GaZn₄Pt₃La₂ in #115 by r2SCAN meta-GGA => quadrupole coupling size (Ga) 20.2 MHz, highest NQR line (Ga) 10.1 MHz
rhombohedral lithium titanium phosphate by r2SCAN meta-GGA => field gradient's asymmetry (P) 0.11
MgSr₃P in #221 by r2SCAN+rVV10 => field gradient Vzz (Sr) -15.5 ×10²¹ V/m², field gradient's asymmetry (Sr) 0.00, quadrupole coupling size (Sr) 114 MHz, highest NQR line (Sr) 19.0 MHz, field gradient Vzz (Mg) 0.00 ×10²¹ V/m², field gradient Vzz (P) 0.00 ×10²¹ V/m²
MoCoSr₂O₆ in #14 by r2SCAN+U shifted to the HSE06 gap => refractive index at long wavelengths 2.31, electronic permittivity 5.33, refractive index at 589 nm 2.47, birefringence at long wavelengths 0.004, birefringence at 589 nm 0.008, onset of direct absorption at 1 per μm 2.88 eV
CsCl-type thallium iodide by r2SCAN+rVV10 => electron density of states mass 0.84 m_e, effective density of conduction states at 300 K 1.9e+19 per cm³, distance to the next conduction band 0.00 eV, hole mass 0.57 m_e, hole density of states mass 3.4 m_e, effective density of valence states at 300 K 1.6e+20 per cm³
RuPuSrO₆ in #163 by r2SCAN+U => quadrupole coupling size (Ru) 10.5 MHz, highest NQR line (Ru) 3.06 MHz, field gradient Vzz (O) 5.85 ×10²¹ V/m², field gradient's asymmetry (O) 0.85, quadrupole coupling size (O) 3.62 MHz, highest NQR line (O) 0.981 MHz
Ni₃MgLa₂Sb₄ in #115 by r2SCAN meta-GGA => plasma frequency 2.64 eV, rms Fermi velocity 3.93 ×10⁵ m/s, resistivity times mean free path 31.7 ×10⁻¹⁶ Ω m², lowest plasma frequency 2.23 eV, highest plasma frequency 2.82 eV, resistivity times mean free path along best axis 28.9 ×10⁻¹⁶ Ω m²
SnCoY in #62 by r2SCAN meta-GGA => electrons per atom (filled shells, Y 4d) 2.2, band centre from the Fermi level (filled shells, Y 4d) -2.17 eV, electrons per atom (filled shells, Co 3d) 7.8, band centre from the Fermi level (filled shells, Co 3d) -2.19 eV, electrons per atom (filled shells, Sn 5s) 1.4, band centre from the Fermi level (filled shells, Sn 5s) -7.97 eV